At the harmonic transition-state theory on r²SCAN+rVV10//rev-vdW-DF2 level, SiN(C(CH₃)(NCH₃))(CH₃)* + Cl* formation from SiClN(C(CH₃)(NCH₃))(CH₃)* on (111)-oriented, Ni/Si-terminated NiSi (remark: the same calculation in rev-vdW-DF2 missed its lab check on barriers; the surface itself rearranges) shows a log₁₀ of the forward rate constant k_f (s⁻¹) at 200 °C of 12.3, a log₁₀ of the forward rate constant k_f (s⁻¹) at 300 °C of 12.5, a log₁₀ of the forward rate constant k_f (s⁻¹) at 400 °C of 12.6 and a common logarithm of the rate constant of the back reaction in s⁻¹ per site, at 300 °C and unit coverages of 1.8.
At the PBEsol + Boltzmann transport with a constant mean free path level, Re₃P₄ in C2/m, #12 (r2SCAN structure, axes b < c < a) (remark: the same calculation in r2SCAN missed its lab check; the mean Hall coefficient's sign depends on the scattering that is assumed; so anisotropic that a polycrystal's value can lie far from the mean) shows a Hall carrier concentration n_H at 295 K (from the magnitude of the mean R_H) of 4.54 ×10²² cm⁻³ and a Hall mobility per nm of mean free path at 295 K of 0.738 cm²/(V s).
At the r2SCAN level, As substituting for Si at the Σ5 (310)[001] symmetric tilt grain boundary in fluorite NiSi2 (substituting on the most compressed Si site, one solute atom per 0.92 nm²) (remark: not checked against measurements) shows a solute segregation energy, referenced to a substitutional site in bulk NiSi₂ (negative values favour segregation) of 0.24 eV.
At the rev-vdW-DF2 with spin-orbit coupling level, a 5-layer stack of BN in Ab Bc Ab Ba Ab stacking (sites lettered from the bottom, anions in capitals) (remark: not checked against measurements) shows a difference in mean electrostatic potential at the atomic sites (layer 2 minus layer 1, counted from the bottom) of 157.2 mV, a difference in mean electrostatic potential at the atomic sites (layer 3 minus layer 2, counted from the bottom) of -130.9 mV, a difference in mean electrostatic potential at the atomic sites (layer 4 minus layer 3, counted from the bottom) of -3.7 mV and a difference in mean electrostatic potential at the atomic sites (layer 5 minus layer 4, counted from the bottom) of -28.6 mV.